{"formula": "IrCo₂", "sg": "P6̄m2", "xc": "DFT (PBEsol)", "remark": "not the ground state", "DOS within ~0.2 eV of EF [states/eV per atom]": 1.316, "electron spin polarization in an energy window around EF [%]": 4.92, "G_Hill [GPa]": 136.1, "isotropic Young's modulus in the Voigt–Reuss–Hill (VRH) scheme [GPa]": 347.8, "elastic stiffness coefficient c11 [GPa]": 499.4, "elastic stiffness coefficient c12 [GPa]": 196.9}
{"formula": "MoPd2", "sg": "R-3m", "case": "(10-11) surface, 11.9 Å film", "xc": "r2SCAN meta-GGA", "DOS within ~0.2 eV of EF [states/eV per atom]": 1.079}
{"formula": "Mg2Sc3Cu", "sg": "P4/mmm", "case": "(110) surface, 4.6 Å film", "xc": "SevenNet-l3i5 (machine-learned potential)", "surface energy γ [J m⁻²]": 0.79}
{"formula": "MnRh₂Sb", "sg": "I4/mmm", "xc": "BLYP", "remark": "doubtful: it includes the strain energy of another functional's geometry", "enthalpy of formation [eV/atom]": -0.13}
{"formula": "MgLaCuP2", "sg": "P3m1", "case": "Sb substituting for Mg, 1 in 6", "xc": "PBEsol+D3", "remark": "doubtful", "total spin magnetic moment of the cell [μ_B]": 0.001, "largest atomic spin magnetic moment [μ_B]": 0.000}
{"formula": "FrLiAg2S2", "sg": "C2/m", "xc": "PBE0", "E_onset (α = 10 μm⁻¹) [eV]": 4.363, "power reflection coefficient at 589 nm [%]": 10.41, "589 nm refractive index": 1.953, "imaginary refractive index (589 nm)": 0.000, "193 nm refractive index": 2.023, "imaginary refractive index (193 nm)": 1.599}
{"formula": "Ti4N", "sg": "Cmmm", "case": "neutral N interstitial, 30-atom cell", "xc": "HSE06 hybrid DFT", "DOS within ~0.4 eV of EF [states/eV per atom]": 0.462}
{"formula": "V₂Al₃", "sg": "P4₁32", "case": "(001)-oriented surface, thickness t = 6.6 Å", "xc": "PET-OMat-S (machine-learned potential)", "surface energy γ [J m⁻²]": 1.74}
{"formula": "Ti₄Rh₅Cu", "sg": "P4/mmm", "case": "Ni atom occupying a Cu lattice site, 1 out of 4", "xc": "DFT (PBEsol)", "DOS within ~0.4 eV of EF [states/eV per atom]": 0.914}
{"formula": "La₂PdAgGe₂", "sg": "P6̄m2", "xc": "SevenNet-l3i5 (machine-learned potential)", "elastic stiffness coefficient c44 [GPa]": 27.61, "Poisson's ratio νH in the Hill approximation": 0.332, "longitudinal acoustic velocity (polycrystalline average) [km s⁻¹]": 3.844, "polycrystalline shear wave velocity [km s⁻¹]": 1.926, "θD from the mean sound velocity [K]": 223.4}
{"formula": "Ni₂AuSn₄", "sg": "R3̄m", "case": "In atom occupying an Au lattice site, 1 out of 4", "xc": "r2SCAN+rVV10+SOC", "DOS within ~0.4 eV of EF [states/eV per atom]": 0.372}
{"formula": "NaLi₃Mn₂Br₄Cl₄", "sg": "Pm", "xc": "r2SCANh", "largest atomic spin magnetic moment [μ_B]": 4.565}
{"formula": "Rh₅Cu", "sg": "P4/mmm", "case": "(110)-oriented surface, thickness t = 7.6 Å", "xc": "r2SCAN meta-GGA", "surface energy γ [J m⁻²]": 2.55}
{"formula": "Zn2SiO4", "sg": "R-3", "case": "Sb substituting for Zn (site 2 of 2), 1 in 12", "xc": "r2SCAN+rVV10", "substitutional energy [eV]": 3.98}
{"formula": "MgCd2Cl6", "case": "neutral Cl vacancy (next to 1 Cd and 2 Mg) in a sheet, 27-atom cell", "xc": "HSE06 hybrid DFT", "theoretical maximum gap around the Fermi energy [eV]": 3.112, "theoretical E_LUMO − E_HOMO [eV]": 1.433, "total spin magnetic moment of the cell [μ_B]": 1, "largest atomic spin magnetic moment [μ_B]": 0.330}
{"formula": "Sn₄BiTe₅", "sg": "I4/m", "case": "(110)-oriented surface, thickness t = 7.0 Å", "xc": "DFT (PBEsol)", "remark": "doubtful", "E_vac − EF [eV]": 3.75}
{"formula": "Y₆BiSe₅", "sg": "C2/m", "case": "(010)-oriented surface, thickness t = 18.4 Å", "xc": "HISS", "DOS within ~0.2 eV of EF [states/eV per atom]": 0.357}
{"formula": "Hf₂Zr₂S₇Se", "sg": "Cm", "xc": "HSE12", "theoretical min. direct gap [eV]": 1.857}
{"formula": "A15 triniobium aluminide", "sg": "Pm3̄n", "case": "Ru atom occupying a Nb lattice site, 1 out of 24", "xc": "HSE06 hybrid DFT", "DOS within ~0.4 eV of EF [states/eV per atom]": 0.914}
{"formula": "ZrInTe", "sg": "I4/mmm", "case": "(100)-oriented surface, thickness t = 8.0 Å", "xc": "r2SCAN+SOC", "E_vac − EF [eV]": 4.40}
{"formula": "AuAl", "sg": "Pnma", "case": "Fe atom occupying an Au lattice site, 25% Fe substitution", "xc": "PBEsol+DMFT", "largest paramagnetic-state d-shell local moment at long times [μ_B]": 1.246, "maximum instantaneous local moment of a d shell [μ_B]": 1.994}
{"formula": "Ti₃WRu₂", "sg": "P4/mmm", "case": "(110)-oriented surface, thickness t = 8.7 Å", "xc": "r2SCAN+SOC", "E_vac − EF [eV]": 4.62}
{"formula": "Ti₃Ru", "sg": "P4/mmm", "case": "Mg atom occupying a Ti lattice site (14-fold site), 1 out of 24", "xc": "r2SCAN meta-GGA", "substitutional energy [eV]": 0.64}
{"formula": "AgSO4", "sg": "P-1", "case": "neutral O vacancy (site 4 of 4), 36-atom cell", "xc": "r2SCAN meta-GGA", "DOS within ~0.4 eV of EF [states/eV per atom]": 0.280}